Computed values

dissociation of adsorbed N2H4 into adsorbed NH2NH and H on Mo(110) with 2.3 preadsorbed Cp ligands per nm², 1.75 nm² cell / RPBE//rev-vdW-DF2 (remark: the barrier may be too high, as the path starts above the reactants' lowest state; any barrier to entering the layer is left out) / E_TS relative to the gas-phase reactant 0.58 eV